Zr2S3 [P-31c], neutral Zr vacancy (site 3 of 3), 40-atom cell, Zr-rich
functional: MACE-MPA-0 (machine-learned potential)
formation energy E_f: 2.8 eV

Sc6CoAg2 [Amm2]
functional: DFT (PBEsol)
DOS near EF (about ±0.4 eV): 1.390 states/eV per atom

Sc2Au2Zn3, (100) film, about 9 Å thick (on the ordered crystal's own axes), with Ag for the outermost Au
functional: r2SCAN meta-GGA
calculated electronic band gap: 0.0 eV

SrMg₂PtGa [No. 107]
functional: r2SCAN+SOC
DOS near EF (about ±0.2 eV): 0.502 states/eV per atom

MgCdSi2P4 [I-4], Bi substituting for Cd, 1 in 4
functional: r2SCAN meta-GGA
cell parameter a: 5.804 Å
lattice parameter c: 10.13 Å
avg. dopant–NN distance (4 neighbors): 2.749 Å
relative change in volume per atom: 1.601 %

Al₂Se₅ [No. 12], nanosheet, 4 layers thick
functional: HSE06+D3
calculated electronic band gap: 2.2 eV

ilmenite zinc metastannate, W incorporated on the Zn sublattice (WZn), 1 out of 8
functional: r2SCAN meta-GGA
substitution energy E_sub: 2.5 eV

filled skutterudite LaRu₄As₁₂ [No. 204], Pt incorporated on the Ru sublattice (PtRu), 1 out of 8
functional: SevenNet-l3i5 (machine-learned potential)
substitution energy E_sub: -0.3 eV

Mg₂GeSe₄ [No. 227]
functional: DFT (PBEsol)
E_form: -0.7 eV atom⁻¹

(001) NbAu₄ surface [No. 139], thickness t = 10.2 Å
functional: r2SCAN meta-GGA
DOS near EF (about ±0.2 eV): 0.438 states/eV per atom

(11-20) LaAu₂AgAl₂ surface [No. 164], thickness t = 11.0 Å
functional: HSE06 hybrid DFT
calculated electronic band gap: 0.0 eV

Ta₆VMo₅C₂N₆ [No. 8], two solute atoms far from each other
functional: HSE06 hybrid DFT
remark: doubtful: it includes the strain energy of another functional's geometry
pair binding energy (negative = bound): 0.063 eV